VCrFe14 (No. 65) by r²SCAN+SOC -> magnetic anisotropy constant 0.075 MJ/m³, magnetic anisotropy energy 0.0055 meV per magnetic atom, magnetic anisotropy field 0.099 T, magnetic hardness parameter 0.16, bound on the energy product 142 kJ/m³
CoNiSi (No. 62) by r²SCAN+SOC -> magnetic anisotropy constant 0.29 MJ/m³, magnetic anisotropy energy 0.057 meV per magnetic atom, magnetic anisotropy field 3.0 T, magnetic hardness parameter 2.49, bound on the energy product 12 kJ/m³
Fe6Rh5Pd (No. 71) by r²SCAN+SOC -> magnetic anisotropy constant 0.024 MJ/m³, magnetic anisotropy energy 0.0040 meV per magnetic atom
MnPd4Sn (No. 12) by r²SCAN+SOC -> magnetic anisotropy constant 0.086 MJ/m³, magnetic anisotropy energy 0.051 meV per magnetic atom
CoNi2Rh (Ama2) by r²SCAN+SOC -> magnetic anisotropy constant 0.12 MJ/m³, magnetic anisotropy energy 0.012 meV per magnetic atom
VFe2Pd8 (No. 12) by r²SCAN+SOC -> magnetic anisotropy constant 0.27 MJ/m³, magnetic anisotropy energy 0.091 meV per magnetic atom, magnetic anisotropy field 1.6 T, magnetic hardness parameter 1.37, bound on the energy product 36 kJ/m³
YMn2Al2C (P4/mmm) by r²SCAN+SOC -> magnetic anisotropy constant -0.027 MJ/m³, magnetic anisotropy energy -0.0078 meV per magnetic atom
CrMnAl2 (No. 99) by r²SCAN+SOC -> magnetic anisotropy constant -0.085 MJ/m³, magnetic anisotropy energy -0.015 meV per magnetic atom
ZrCo2Ge2 (I4/mmm) by r²SCAN+SOC -> magnetic anisotropy constant 0.019 MJ/m³, magnetic anisotropy energy 0.0044 meV per magnetic atom
VWAs4 (No. 8) by r²SCAN+SOC -> magnetic anisotropy constant 0.13 MJ/m³, magnetic anisotropy energy 0.082 meV per magnetic atom
Pd7Cu2 (C2/m) by r²SCAN+SOC -> magnetic anisotropy constant 0.56 MJ/m³, magnetic anisotropy energy 0.064 meV per magnetic atom
Mn2VGa (No. 123) by r²SCAN+SOC -> magnetic anisotropy constant 0.0030 MJ/m³, magnetic anisotropy energy 0.0003 meV per magnetic atom